Simulation summary

formula & symmetry & case & method & remark & result \\
\hline
2H-carborundum & P6$_3$mc, No. 186 & Ti-for-Si substitution (TiSi) & r2SCAN with HSE06 band edges & - & number of unpaired spins in charge state 0 0.00; number of unpaired spins in charge state -1 1 \\
cubic Sr$_6$TiO$_8$ & Fm$\bar{3}$m, No. 225 & Co-for-Ti substitution (CoTi) & r2SCAN with HSE06 band edges & further charges may be stable & number of unpaired spins in charge state +2 3; number of unpaired spins in charge state +1 2; number of unpaired spins in charge state 0 1; number of unpaired spins in charge state -1 4; number of unpaired spins in charge state -2 3; number of unpaired spins in charge state -3 2 \\